Neutral interstitial Li (Li_i) in ordered Ge0.1875Si0.8125 [No. 25] (cell size N_atoms = 32) was studied in HSE06, where its calculated maximum bandgap in the neighbourhood of the Fermi energy equals 0.906 eV and its calculated HOMO-LUMO gap equals 0.000 eV.

Within HSE06, In substituting for Sc in Sc2S3 [R-3c] (1 in 16) is found to have a calculated maximum bandgap in the neighbourhood of the Fermi energy of 2.390 eV and a calculated HOMO-LUMO gap of 2.390 eV. As measured, undoped Sc2S3 (Fddd) has a band gap of 2.78 eV.

Within HSE06, spinel Mg2SiO4 is found to have a calculated maximum bandgap in the neighbourhood of the Fermi energy of 7.001 eV and a calculated HOMO-LUMO gap of 7.001 eV. When Mg2SiO4 (forsterite, Pnma) is measured, the band gap is 8.7 eV (300 K, normal-incidence specular reflectance).

MgInAlSe4 [No. 82] was studied in LDA, where its calculated maximum bandgap in the neighbourhood of the Fermi energy equals 1.665 eV and its calculated HOMO-LUMO gap equals 1.665 eV.

A neutral vacancy on the Al sublattice (VAl) in GaAlS3 [No. 155] (cell size N_atoms = 70) was studied in PBEsol (remark: doubtful: the moment doesn't fit the electron count, so bands are partly filled on this k-mesh), where its calculated maximum bandgap in the neighbourhood of the Fermi energy equals 1.271 eV and its calculated HOMO-LUMO gap equals 0.000 eV.

A Se-on-S substitution (SeS) (site 4 of 4) in MnSb2S4 [No. 2] (substitution level 1/16) was studied in r2SCAN+rVV10 (remark: not the ground state), where its calculated maximum bandgap in the neighbourhood of the Fermi energy equals 0.947 eV and its calculated HOMO-LUMO gap equals 0.947 eV. When undoped MnSb2S4 (phase not stated) is measured, the band gap is 1.0 eV (600 to 750 K, thermal gap, electrical conductivity).

Within PBE0, ramsdellite TiO2 is found to have a calculated maximum bandgap in the neighbourhood of the Fermi energy of 4.893 eV and a calculated HOMO-LUMO gap of 4.893 eV. In experiments on TiO2 (phase not stated), the band gap is 3.2 eV.

A Cu-on-Pd substitution (CuPd) (site 2 of 2) in Na2Pd3O4 [No. 71] (substitution level 1/12) was studied in HSE06 (remark: doubtful: a hybrid seldom loses a moment, so this one has probably kept a false state from its start), where its calculated maximum bandgap in the neighbourhood of the Fermi energy equals 1.371 eV, its calculated HOMO-LUMO gap equals 0.000 eV, its net spin magnetisation per cell equals 0.000 μB and its largest atomic spin magnetic moment equals 0.000 μB.